Compound; Space group; Method; Remark; Result; experiment
monoclinic CaZn3F8; Cm; HSE06; -; "ε∞ 2.14; index of refraction (n) 1.46; n_max − n_min 0.005; R (below Eg) 0.036; clamped-ion polarisability 10.4 Å³ per formula unit"; -
hexagonal NdPO4; -; r²SCAN; -; "ε∞ 2.77; lattice contribution to the static dielectric constant 4.95; index of refraction (n) 1.66; n_max − n_min 0.101; R (below Eg) 0.062; clamped-ion polarisability 8.27 Å³ per formula unit"; NdPO4 (monazite, P21/c): refractive index = 1.86 (at 589 nm, greatest principal value, natural mineral)
ScInSeS; R3m; HSE06; -; "ε∞ 9.25; index of refraction (n) 3.04; n_max − n_min 0.091; R (below Eg) 0.255; clamped-ion polarisability 17.1 Å³ per formula unit"; -
monoclinic La2MgPdO6; P21/c; HSE06; -; "ε∞ 5.00; index of refraction (n) 2.24; n_max − n_min 0.025; R (below Eg) 0.146; clamped-ion polarisability 16.8 Å³ per formula unit"; -
trigonal Ba3SrSn2O6; P-3m1; r²SCAN; has imaginary modes; "ε∞ 4.41; index of refraction (n) 2.10; n_max − n_min 0.033; R (below Eg) 0.126; clamped-ion polarisability 30.6 Å³ per formula unit; highest LO frequency of the IR-active modes 666 cm⁻¹"; -
monoclinic BiNbO4; C2/c; r²SCAN; -; "ε∞ 6.14; lattice contribution to the static dielectric constant 53.8; index of refraction (n) 2.48; n_max − n_min 0.207; R (below Eg) 0.181; clamped-ion polarisability 11.9 Å³ per formula unit"; -
Tl2Fe(SO4)2·6H2O; P21/c; HSE06; -; "ε∞ 2.54; index of refraction (n) 1.59; n_max − n_min 0.022; R (below Eg) 0.052; clamped-ion polarisability 27.7 Å³ per formula unit"; refractive index = 1.5929 (Tutton's salt, at 589 nm, least principal value), size of the birefringence = 0.0233 (monoclinic Tutton's salt, single crystal, at 589 nm)
cubic Sr2ZrSnO6; Fm-3m; r²SCAN; has imaginary modes; "ε∞ 3.96; index of refraction (n) 1.99; n_max − n_min 0.000; R (below Eg) 0.109; clamped-ion polarisability 16.4 Å³ per formula unit; highest LO frequency of the IR-active modes 782 cm⁻¹"; -
tetragonal CaLa2Te4; I-42d; HSE06; -; "ε∞ 9.28; index of refraction (n) 3.05; n_max − n_min 0.023; R (below Eg) 0.256; clamped-ion polarisability 39.3 Å³ per formula unit"; -
β-FeP4; -; r²SCAN; -; "ε∞ 16.1; lattice contribution to the static dielectric constant 3.42; index of refraction (n) 4.01; n_max − n_min 0.216; R (below Eg) 0.361; clamped-ion polarisability 14.4 Å³ per formula unit"; -
rhombohedral In2(CN2)3; R-3c; HSE06; -; "ε∞ 3.68; index of refraction (n) 1.92; n_max − n_min 0.564; R (below Eg) 0.099; clamped-ion polarisability 17.5 Å³ per formula unit"; -
tetragonal Cu2MgGeTe4; I-42m; r2SCAN and r2SCAN+rVV10; -; "ε∞ 12.4; lattice contribution to the static dielectric constant 1.50; index of refraction (n) 3.52; n_max − n_min 0.317; R (below Eg) 0.311; clamped-ion polarisability 42.4 Å³ per formula unit"; -
CaGeTe2; Pm; r2SCAN and r2SCAN+rVV10; -; "ε∞ 12.6; lattice contribution to the static dielectric constant 12.8; index of refraction (n) 3.56; n_max − n_min 0.808; R (below Eg) 0.315; clamped-ion polarisability 23.2 Å³ per formula unit"; -
monoclinic Ba2Mg2As2O; C2/m; r²SCAN; -; "ε∞ 7.05; lattice contribution to the static dielectric constant 14.7; index of refraction (n) 2.65; n_max − n_min 0.103; R (below Eg) 0.205; clamped-ion polarisability 27.0 Å³ per formula unit"; -
Bi2InTaO7; Imma; HSE06; -; "ε∞ 5.56; index of refraction (n) 2.36; n_max − n_min 0.044; R (below Eg) 0.164; clamped-ion polarisability 21.8 Å³ per formula unit"; -
orthorhombic SrZrO3; Imma; r²SCAN; -; "ε∞ 4.24; lattice contribution to the static dielectric constant 35.9; index of refraction (n) 2.06; n_max − n_min 0.017; R (below Eg) 0.120; clamped-ion polarisability 8.63 Å³ per formula unit"; -